DFT results

With TPSS, we obtain for orthorhombic BiSbO₄ (Cmmm) (+0.8% uniaxial strain along [010]) a calculated lowest direct bandgap of 1.993 eV.
Calculations on tetragonal CdZn₂O₃ (I4̄m2) with LDA (remark: doubtful: the gap is so narrow that the bands may be crossed or inverted) yield a calculated lowest direct bandgap of 0.099 eV.
Calculations on a free-standing 2D crystal of CaCl₂ with HSE06@PBE yield a calculated lowest direct bandgap of 7.745 eV.
With HSE06@PBE, we obtain for CsCNS (Pnma) a calculated lowest direct bandgap of 5.400 eV.
Calculations on monoclinic Cd₂SeSO₈ (Pm) (+2% biaxial strain in the (001) plane) with HSE06@PBE yield a calculated lowest direct bandgap of 4.160 eV.
Experimentally, MgO (Fm-3m) has a band gap of 7.8 eV (direct). With HSE06@PBE, we obtain for MgO a calculated lowest direct bandgap of 6.630 eV.
With GLLB-SC, we obtain for orthorhombic MgTiGeO₅ (Amm2) (+1.5% biaxial strain in the (100) plane) a calculated lowest direct bandgap of 4.722 eV.
With HSE06@PBE, we obtain for trigonal ordered Cd₀.₈₇₅Zn₀.₁₂₅S (P3m1) (+0.8% biaxial strain in the (11-20) plane) a calculated lowest direct bandgap of 2.111 eV.